formula	system	theory	remark	ε(+3/+1) − E_VBM, a-InGaZn4O7 [eV]
an O vacancy with added H near the interface of amorphous HfO2 on amorphous InGaZn4O7	2.7 Å into the amorphous InGaZn4O7 from interface 1	HISS	one site in one model; the glass itself may hold the carrier; the passivant doesn't stay bonded at the defect; includes a wider rearrangement of the stack; the same calculation in HSE06 missed its lab check	3.24
H-decorated O vacancy near the interface of amorphous Al2O3 on amorphous InGaZn4O7	0.2 Å into the amorphous InGaZn4O7 from interface 2	TASK	one site in one model; the passivant doesn't stay bonded at the defect; includes a wider rearrangement of the stack; the same calculation in HSE06 missed its lab check	1.87